DFT results

splitting of Rh(C2H4)2* into co-products Rh(C2H4)* and C2H4* on the (211) face of rhodium / RPBE//rev-vdW-DF2 (remark: a pose with a barely broken bond is lower; the barrier may be too low, as DFT didn't follow the whole path; an earlier saddle may be higher) / transition-state energy relative to the adsorbed reactant: 0.56 eV
the reaction MoO2Br2* → MoO2Br* + Br* on Mo(110) precovered with 7.1 CH3 per nm², 1.12 nm² cell / RPBE//rev-vdW-DF2 (remark: only an estimate, as no saddle converged) / transition-state energy relative to the adsorbed reactant: 0.52 eV / saddle-point energy with respect to the gaseous reactant: 0.04 eV / ΔE_TS relative to the clean surface (gas-phase reference for both): 3.11 eV
SiH2Br2* → SiHBr2* + H* on the Si/Ti-terminated C54-TiSi2(131) surface (lattice parameters a < b < c) / optB88-vdW//rev-vdW-DF2 (remark: the same calculation in rev-vdW-DF2 missed its lab check; an adsorbate has partly split; the barrier may be too low, as DFT didn't follow the whole path; it probably has a faster way to split) / transition-state energy relative to the adsorbed reactant: 0.41 eV
CF2CO* → CFCO* + F* on Ru(0001) / r2SCAN+rVV10//rev-vdW-DF2 (remark: the same calculation in rev-vdW-DF2 missed its lab check) / transition-state energy relative to the adsorbed reactant: 0.42 eV / saddle-point energy with respect to the gaseous reactant: -3.33 eV
the reaction cyclo[CH2CH2CH2CH2CH2CH2]* → cyclo[CH2CH2CH2CH2CH2CH]* + H* on Ir(111) / rev-vdW-DF2 (remark: this method missed its lab check) / transition-state energy relative to the adsorbed reactant: 0.62 eV / saddle-point energy with respect to the gaseous reactant: -0.09 eV
reaction Mo(CH3C(CH2)(CH3)N)((CH3)3CN)(N(CH3)2)2* → Mo((CH3)3CN)(N(CH3)2)2* + CH3C(CH2)(CH3)N* on Si-terminated hexagonal MoSi2(10-11) / RPBE//rev-vdW-DF2 (remark: the saddle has no imaginary mode on a rigid slab; the barrier may be too low, as DFT didn't follow the whole path) / transition-state energy relative to the adsorbed reactant: 0.14 eV